First-principles data

r2SCAN gives KSbSe₂ [R3̄m, #166] a density of 4.51 g/cm³, an energy above competing phases of 44 meV/atom and a cohesive energy of 2.89 eV/atom.

r2SCAN predicts that GaAl [Cmc21] has a density of 4.13 g/cm³, an energy above competing phases of 53 meV/atom and a states at Fermi level of 0.15 per eV per atom.

r2SCAN+rVV10 gives NaBe4AlP4 [I-4m2] a density of 2.21 g/cm³, an energy above competing phases of 89 meV/atom and a cohesive energy of 3.88 eV/atom.

r2SCAN+rVV10 gives CsNa₂BP₂ [I4/mmm, #139] a density of 2.59 g/cm³ and a cohesive energy of 3.27 eV/atom.

r2SCAN predicts that scandium orthoniobate [Pnc2, #30] has a density of 4.78 g/cm³, an energy above competing phases of 14 meV/atom and a cohesive energy of 6.98 eV/atom.

rev-vdW-DF2 gives Hf₂Bi [I4/mmm, #139] a density of 13.36 g/cm³, an energy above competing phases of 81 meV/atom and a states at Fermi level of 0.96 per eV per atom.

r2SCAN predicts that YCu2Si2 [I4/mmm] has a density of 5.80 g/cm³, an energy above competing phases of -100 meV/atom, a cohesive energy of 4.88 eV/atom and a states at Fermi level of 0.23 per eV per atom.

r2SCAN gives K₃GeO₃(NH₂) [P1̄, #2] a density of 2.86 g/cm³, an energy above competing phases of -16 meV/atom and a cohesive energy of 3.80 eV/atom.

r2SCAN+rVV10 predicts that Tl₂Hg₃Se₄ [C2/c, #15] has a density of 8.83 g/cm³, an energy above competing phases of -22 meV/atom and a cohesive energy of 2.30 eV/atom.

r2SCAN predicts that sulvanite-type copper tantalum selenide has a density of 6.27 g/cm³, an energy above competing phases of -90 meV/atom and a cohesive energy of 4.32 eV/atom.

r2SCAN predicts that TiPN₃ [Pmc2₁, #26] has a density of 3.34 g/cm³.

r2SCAN gives pyrite-type SiAs2 [Pa-3] a density of 5.32 g/cm³, an energy above competing phases of 146 meV/atom, a cohesive energy of 3.44 eV/atom and a states at Fermi level of 0.15 per eV per atom. Measurements on SiAs2 (Pbam) find a density of 4.3 g/cm³.

r2SCAN gives V3Sn [Pm-3n] a density of 7.10 g/cm³, a cohesive energy of 4.47 eV/atom and a states at Fermi level of 0.18 per eV per atom.

r2SCAN gives Ti₃SnH₂ [P4₂/mmc, #131] a density of 5.79 g/cm³, an energy above competing phases of 5 meV/atom, a cohesive energy of 4.14 eV/atom and a states at Fermi level of 0.66 per eV per atom.

r2SCAN+D4 gives LuCdCBr [P3̄m1, #164] a density of 7.88 g/cm³.

r2SCAN+rVV10 predicts that PbTm₂Se₄ [Pnma, #62] has a density of 7.69 g/cm³ and an energy above competing phases of 6 meV/atom. As measured, it has a density of 7.594 g/cm³ (orthorhombic, calculated from X-ray cell).